Within PBEsol, S2 Se1 Zn3 (Cc, No. 9) (temperature: 300) is found to have a lattice thermal conductivity in its best direction at 300 K by the Boltzmann equation in PBEsol of 18.82 W/(m K), a mean lattice thermal conductivity with one isotope of each element at 300 K by the Boltzmann equation in PBEsol of 18.32 W/(m K), a share of the heat-carrying phonons' scattering that is by four-phonon collisions at 300 K by the Boltzmann equation in PBEsol of 16.6 %, a free path beyond which half of the heat is carried at 300 K by the Boltzmann equation in PBEsol of 237.1 nm, a lattice thermal conductivity along a at 300 K by the Boltzmann equation in PBEsol of 18.32 W/(m K) and a lattice thermal conductivity along b at 300 K by the Boltzmann equation in PBEsol of 15.93 W/(m K). Ag1 Al1 Mg2 Po4 (I-42m, No. 121) was studied in r2SCAN, where its density equals 5.98 g/cm³, its energy above competing phases equals 17 meV/atom and its cohesive energy equals 2.80 eV/atom. Cu3 Te12 Y7 (P1, No. 1) was studied in r²SCAN+rVV10, where its bulk modulus equals 41 GPa. Within phonons alone in r²SCAN, at 300 K, delta-FeAl₃Si₂ (Pbcn, No. 60) is found to have a mean free path of electrons at 300 K in r2SCAN of 3.7 nm.